DFT results

Zr6RuTe2 (#189), wavelength: 633, thickness: 10 by r²SCAN => b* (yellowness/blueness) 3, chroma in the L*a*b* color space 3, solar absorptance of a flat surface 42 %, light transmittance τv of a layer of thickness 10 nm under daylight illumination 21 %, spectral width of the hyperbolic region 0.00 eV, absolute reflectance anisotropy between polarizations at 633 nm 2 points